First-principles data

compound  space group  case  theory  result
YTiInAl  P4mm  in the YScInAl lattice  r2SCAN  calculated Eg 0.0 eV
Nb3Ta4Mo  P4/mmm  -  r2SCAN+SOC  DOS within ~0.2 eV of EF 1.204 states/eV per atom
YScZn2Ga2  P-3m1  -  r2SCAN+SOC  volume per atom 19 Å^3/atom
AgF  P63/mmc  -  WC  DOS within ~0.2 eV of EF 0.386 states/eV per atom; average Fermi velocity 1.338 10⁵ m/s
Sc2GaAl3P6  P31m  -  HSE06  elastic constant C44 24.28 GPa; highest Gamma-point phonon wavenumber of the calculated cell 406.4 cm⁻¹; Voigt-Reuss-Hill Poisson ratio ν_VRH 0.347; longitudinal acoustic velocity (polycrystalline average) 6.628 km s⁻¹; speed of sound (shear waves, polycrystal) 3.206 km s⁻¹; θD^el 380.8 K
B3GaAlSb5  R3m  -  HSE06  enthalpy of formation 0.3 eV atom⁻¹
K2AlH5  P4/mmm  -  r2SCAN  unit-cell edge length a 5.838 angstrom; lattice constant c 3.616 angstrom; mass density 1.485 g/cm3; mean distance to the closest neighbouring atom 1.999 angstrom
Fr2Ga2As2O  C2/m  -  r2SCAN  calculated Eg 1.2 eV